Simulation summary

Calculations on an W atom dissolved interstitially in amorphous Ru46W28N26 (initially placed in the largest voids and relaxed, averaged over sites) with RPBE on r2SCAN geometries (remark: the same calculation in r2SCAN missed its lab check; a learned potential made the glass; single hops understate the barrier to diffusion) yield a migration barrier of the lowest-energy single hop, relative to its starting site of 1.47 eV and a transition-state solution energy for the easiest hop, relative to bulk tungsten of 1.97 eV.

Calculations on an Bi atom dissolved interstitially in amorphous Ni50Ta50 (initially placed in the largest voids and relaxed, averaged over sites) with DFT (r2SCAN) (remark: this method missed its lab check; a learned potential made the glass; single hops understate the barrier to diffusion) yield a migration barrier of the lowest-energy single hop, relative to its starting site of 1.61 eV.

Calculations on an extra B atom in amorphous WSi2 (relaxed from the largest voids, mean over sites) with PBEsol on r2SCAN geometries (remark: the same calculation in r2SCAN missed its lab check; a learned potential made the glass; other atoms move most in some hops; single hops understate the barrier to diffusion) yield a migration barrier of the lowest-energy single hop, relative to its starting site of 0.95 eV and a transition-state solution energy for the easiest hop, relative to bulk boron of 1.27 eV.

Calculations on an Ge atom dissolved interstitially in amorphous Ta50C25N25 (initially placed in the largest voids and relaxed, averaged over sites) with DFT (r2SCAN) (remark: this method missed its lab check; a learned potential made the glass; some hops end in hardly any well; the glass settled further at some sites; single hops understate the barrier to diffusion) yield a migration barrier of the lowest-energy single hop, relative to its starting site of 2.19 eV and a transition-state solution energy for the easiest hop, relative to bulk germanium of 3.25 eV.

Calculations on an Sn atom dissolved interstitially in amorphous Ta39Al14N47 (initially placed in the largest voids and relaxed, averaged over sites) with RPBE on r2SCAN geometries (remark: the same calculation in r2SCAN missed its lab check; a learned potential made the glass; single hops understate the barrier to diffusion) yield a migration barrier of the lowest-energy single hop, relative to its starting site of 1.83 eV and a transition-state solution energy for the easiest hop, relative to bulk tin of 4.39 eV.

Calculations on an Li atom dissolved interstitially in amorphous W36Si14N50 (initially placed in the largest voids and relaxed, averaged over sites) with DFT (r2SCAN) (remark: this method missed its lab check; a learned potential made the glass; single hops understate the barrier to diffusion) yield a migration barrier of the lowest-energy single hop, relative to its starting site of 1.35 eV.

Calculations on an Mg atom dissolved interstitially in amorphous W39Si23N38 (initially placed in the largest voids and relaxed, averaged over sites) with PBEsol on r2SCAN geometries (remark: the same calculation in r2SCAN missed its lab check; a learned potential made the glass; the glass settled further at some sites; a lower path may be missing; single hops understate the barrier to diffusion) yield a migration barrier of the lowest-energy single hop, relative to its starting site of 1.95 eV and a transition-state solution energy for the easiest hop, relative to bulk magnesium of 0.73 eV.

Calculations on an K atom dissolved interstitially in amorphous Ta50Si20N30 (initially placed in the largest voids and relaxed, averaged over sites) with RPBE on r2SCAN geometries (remark: the same calculation in r2SCAN missed its lab check; a learned potential made the glass; other atoms move most in some hops; single hops understate the barrier to diffusion) yield a migration barrier of the lowest-energy single hop, relative to its starting site of 1.93 eV and a transition-state solution energy for the easiest hop, relative to bulk potassium of 5.24 eV.

Calculations on an B atom dissolved interstitially in amorphous ZrB2 (initially placed in the largest voids and relaxed, averaged over sites) with DFT (r2SCAN) (remark: this method missed its lab check; a learned potential made the glass; single hops understate the barrier to diffusion) yield a migration barrier of the lowest-energy single hop, relative to its starting site of 1.16 eV and a transition-state solution energy for the easiest hop, relative to bulk boron of 0.88 eV.

With PBEsol on r2SCAN geometries, we obtain for an Si atom dissolved interstitially in amorphous Ru50Ti50 (initially placed in the largest voids and relaxed, averaged over sites) (remark: the same calculation in r2SCAN missed its lab check; a learned potential made the glass; the glass settled further at some sites; some hops end in hardly any well; single hops understate the barrier to diffusion) a migration barrier of the lowest-energy single hop, relative to its starting site of 0.96 eV.

Calculations on an In atom dissolved interstitially in amorphous W2C (initially placed in the largest voids and relaxed, averaged over sites) with RPBE on r2SCAN geometries (remark: the same calculation in r2SCAN missed its lab check; a learned potential made the glass; single hops understate the barrier to diffusion) yield a migration barrier of the lowest-energy single hop, relative to its starting site of 2.55 eV.

Calculations on an B atom dissolved interstitially in amorphous Ru46W28N26 (initially placed in the largest voids and relaxed, averaged over sites) with RPBE on r2SCAN geometries (remark: the same calculation in r2SCAN missed its lab check; a learned potential made the glass; single hops understate the barrier to diffusion) yield a migration barrier of the lowest-energy single hop, relative to its starting site of 1.03 eV and a transition-state solution energy for the easiest hop, relative to bulk boron of 0.45 eV.